We ran vdW-DF-cx on LaYBi (001) in I4/mmm, no. 139 (film 8.9 angstroms in thickness) (remark: doubtful: it includes the strain energy of another functional's geometry) and found that its specific surface energy is 0.94 J m⁻². When V_Hf^{0} (site 2 of 4) in Hf4ZrSe8Te2 in P3m1, no. 156 (45-atom supercell) is calculated with r²SCAN+D3(BJ), the density of states within about 0.4 eV of the Fermi energy is 0.138 states/eV per atom. When Pd8AgTe2 (110) in C2/m, no. 12 (film 7.8 angstroms in thickness) is calculated with r²SCAN-L, the calculated bandgap energy is 0.00 eV. When Au2Ag7Ga2 (110) in C2/m, no. 12 (film 4.6 angstroms in thickness) is calculated with r2SCAN (remark: doubtful: it includes the strain energy of another functional's geometry), the specific surface energy is 0.84 J m⁻².